DFT results

Sc3OsZn2 (Cmmm, No. 65); r²SCAN; reflectance at 450 nm: 49 %; reflectance at 550 nm: 51 %; reflectance at 633 nm: 46 %; reflectance at 650 nm: 44 %
Ag3Zn2Ga4 (P3m1, No. 156); r²SCAN; reflectance at 450 nm: 84 %; reflectance at 550 nm: 84 %; reflectance at 633 nm: 82 %; reflectance at 650 nm: 82 %
Mg2TaAlB8 (P6/mmm, No. 191); r²SCAN; reflectance at 450 nm: 39 %; reflectance at 550 nm: 44 %; reflectance at 633 nm: 49 %; reflectance at 650 nm: 50 %
La2MgNi4Si3 (P-4m2, No. 115); r²SCAN; reflectance at 450 nm: 45 %; reflectance at 550 nm: 49 %; reflectance at 633 nm: 50 %; reflectance at 650 nm: 50 %
Fe2RhPd (P4/mmm, No. 123); r²SCAN; reflectance at 450 nm: 57 %; reflectance at 550 nm: 56 %; reflectance at 633 nm: 56 %; reflectance at 650 nm: 57 %
MgPt9Sn2 (P4/mmm, No. 123); r²SCAN; reflectance at 450 nm: 62 %; reflectance at 550 nm: 65 %; reflectance at 633 nm: 62 %; reflectance at 650 nm: 62 %
Ca2Ni3CuSi4 (P-4m2, No. 115); r²SCAN; reflectance at 450 nm: 46 %; reflectance at 550 nm: 55 %; reflectance at 633 nm: 60 %; reflectance at 650 nm: 60 %
YMg4Ag (Pmma, No. 51); r²SCAN; reflectance at 450 nm: 67 %; reflectance at 550 nm: 71 %; reflectance at 633 nm: 72 %; reflectance at 650 nm: 72 %
SrRhZnIn (R3m); r²SCAN; reflectance at 450 nm: 59 %; reflectance at 550 nm: 65 %; reflectance at 633 nm: 65 %; reflectance at 650 nm: 64 %
Hf2Pd6Au (C2/m, No. 12); r²SCAN; reflectance at 450 nm: 51 %; reflectance at 550 nm: 50 %; reflectance at 633 nm: 49 %; reflectance at 650 nm: 50 %
MgAuZn2 (Pmmn, No. 59); r²SCAN; reflectance at 450 nm: 73 %; reflectance at 550 nm: 67 %; reflectance at 633 nm: 64 %; reflectance at 650 nm: 63 %
Cu4Zn5 (I4/mmm, No. 139); r²SCAN; reflectance at 450 nm: 63 %; reflectance at 550 nm: 66 %; reflectance at 633 nm: 68 %; reflectance at 650 nm: 68 %
NiAs-type CoSb (P63/mmc); r²SCAN; reflectance at 450 nm: 40 %; reflectance at 550 nm: 45 %; reflectance at 633 nm: 54 %; reflectance at 650 nm: 55 %
Au2SnBi (R3m); r2SCAN+rVV10; reflectance at 450 nm: 75 %; reflectance at 550 nm: 78 %; reflectance at 633 nm: 77 %; reflectance at 650 nm: 77 %
V6Mo5Ru (Immm, No. 71); r²SCAN; reflectance at 450 nm: 56 %; reflectance at 550 nm: 61 %; reflectance at 633 nm: 61 %; reflectance at 650 nm: 61 %
Y2NbMnSi2 (P-4m2, No. 115); r²SCAN; reflectance at 450 nm: 48 %; reflectance at 550 nm: 47 %; reflectance at 633 nm: 44 %; reflectance at 650 nm: 44 %